{"formula": "Mg2Mo3O8", "sg": "P63mc", "xc": "DFT-LDA", "remark": "doubtful: it includes the strain energy of another functional's geometry", "formation energy [eV per atom]": -2.42}
{"formula": "Sn4NiIr7", "sg": "C2/m", "xc": "HSE06 hybrid DFT", "remark": "doubtful: it includes the strain energy of another functional's geometry", "formation energy [eV per atom]": -0.12}
{"formula": "CuLuO2", "sg": "R-3m", "xc": "GGA-PBEsol", "formation energy [eV per atom]": -2.37}
{"formula": "VPtGa", "sg": "I4mm", "xc": "MACE-MPA-0 (machine-learned potential)", "formation energy [eV per atom]": -0.43}
{"formula": "AgAu2Pd9", "sg": "P4/mmm", "xc": "PET-OMAD-S (machine-learned potential)", "formation energy [eV per atom]": -0.03}
{"formula": "Sn6Au3Ni2Co", "sg": "C2/m", "xc": "HSE06 hybrid DFT", "formation energy [eV per atom]": -0.15}
{"formula": "ordered In0.2Ga0.8Sb", "sg": "Imm2", "xc": "DFT-LDA", "formation energy [eV per atom]": -0.13}
{"formula": "TaHfSi2C4", "sg": "P3m1", "xc": "PET-OMat-S (machine-learned potential)", "formation energy [eV per atom]": -0.06}
{"formula": "KBr2", "sg": "C2/m", "xc": "MACE-MPA-0 (machine-learned potential)", "formation energy [eV per atom]": -1.36}
{"formula": "Nb9TaZr", "sg": "Cm", "xc": "MACE-MPA-0 (machine-learned potential)", "formation energy [eV per atom]": 0.02}
{"formula": "BiSbO4", "sg": "I4_1/a", "xc": "optB88-vdW", "remark": "doubtful: it includes the strain energy of another functional's geometry", "formation energy [eV per atom]": -1.50}
{"formula": "V2Al3", "sg": "Cmcm", "xc": "TM", "remark": "doubtful: it includes the strain energy of another functional's geometry", "formation energy [eV per atom]": -0.13}